First-principles data

| Formula | Case | Method | Remark | Result |
|---|---|---|---|---|
| t-HfO2:Al (P42/nmc) with 12.5% Al on the cation sublattice and 3.12% charge-compensating V_O on the O sublattice | lattice-matched to the polar phase's (111) plane under -2% biaxial strain, own minimum-energy orientation, cation disorder from a single Hf28Al4O62 SQS | r2SCAN+rVV10 | not checked against measurements; the tetragonal cell is distorted, and is tetragonal only on average | smallest pseudocubic lattice constant 5.009 Å; intermediate pseudocubic lattice constant 5.050 Å; pseudocubic long-axis length 5.133 Å |
| beta-Ga2O3 | substitutional C impurity at the O site next to a substitutional Ti impurity at the Ga site (C(O)–Ti(Ga)), C1-symmetric configuration at the O (CN 4) and Ga (CN 6) positions, charge -1 | PBEsol at r2SCAN's lattice | - | shortest C–Ga bond length at the defect 1.873 Å |
| Hf0.5Zr0.5O2, tetragonal, S.G. P42/nmc, cation sites 6.25% Ca and 6.25% W | cell and ions relaxed to zero stress, single Hf14Zr14Ca2W2O64 SQS cell | r²SCAN | not checked against measurements; the tetragonal cell is distorted, and is tetragonal only on average | mean optical dielectric constant 4.87 |
| gas-phase dissociative ionization e⁻ + InMe(nBu) → InMe + nBu⁺ (rearranged) + 2 e⁻ | - | CCSD(T)//ωB97X-D3(BJ) | not checked against measurements | thermochemical threshold at 0 K 8.03 eV |